DFT results

crystal, case, method, remark, initial-state Ga 1s core-level shift (CLS) from the mean Ga binding energy in the defect-free film [eV], "Ga 1s binding energy shift without final-state effects, relative to the same atom in the absence of the defect [eV]"
amorphous InGaZnO₄ generated with a cooling rate of 270 K/ps, "Ga atom (bonded to 4 O; 2.55 Å from the defect) at interstitial H (charge -1; as a hydroxyl; nearest metals Zn at 2.4 Å, Ga at 2.4 Å, Ga at 2.5 Å, In at 2.7 Å and Zn at 2.7 Å)", r2SCAN meta-GGA, "not checked against measurements; a learned potential made the glass; the structure isn't a minimum in HSE06; it may ionize in a larger cell; metals trap two of the electrons, and in HSE06 such forms are almost never as stable as charge +1; without the cell's charged background, about 0.2 eV higher per unit of positive charge; with the core hole its sign may differ", -0.24, -0.10